ZrNiZn3 (P-1), Cd substituting for Zn (6-fold site), 1 out of 18; DFT (r2SCAN); lattice constant a: 4.012 Å; lattice constant b: 6.020 Å; lattice constant c: 6.427 Å; mean distance from the doped site to its 6 nearest neighbours: 2.663 Å; change in volume per atom: 1.651 %
Fr2PdH6 (Fm-3m); hybrid DFT (HSE06); lattice constant a: 9.204 Å; density: 4.758 g/cm³; mean distance to the nearest neighbour: 2.003 Å; shortest distance between two atoms: 1.626 Å
Na3CoO2(1 0 0) surface (P42/mnm), 13.9 Å thick film; DFT (r2SCAN) (remark: doubtful: the cells may be in different spin or electronic states, so their differences needn't come from the stated change); calculated band gap: 0.86 eV
germanium oxide (C2/c); SevenNet-l3i5+D3(BJ) (machine-learned potential); energy of formation: -1.62 eV/atom; vs lab value: GeO2 (phase not stated): formation enthalpy = -580 kJ/mol (298 K)
Pt4CuGa (C2/m); PET-MAD-S 1.6 (machine-learned potential); bulk modulus: 199 GPa
In4GaPAs4 (Cm), (010) surface, 6.3 Å film; DFT (r2SCAN); electron affinity: 4.48 eV
Sr2Cu2O3 (C2/m); r2SCANh; calculated band gap: 3.09 eV
Ba2Sr2P2O (I4/mmm); DFT-PBEsol; mean electron mass: 0.19 m_e
TeSeF (P-1), two-dimensional structure, 3L; rVV10; mean distance to the nearest neighbour: 2.436 Å; height between the outermost atoms: 13.95 Å; mean spacing of the layers: 5.241 Å
GaAl3N3P (Amm2), neutral N-on-P antisite, 64-atom supercell, elemental reference states; hybrid DFT (HSE06) (remark: doubtful: it includes the strain energy of another functional's geometry); defect formation energy: -2.90 eV
Sr3Zn2Sn4 (C2/m); DFT-PBEsol; density of states within about 0.4 eV of the Fermi level: 0.282 states/eV per atom
magnesium fluoride, (110)-oriented film, t ≈ 10 Å, outermost F atoms replaced with Br; DFT-PBEsol; ionization energy: 4.89 eV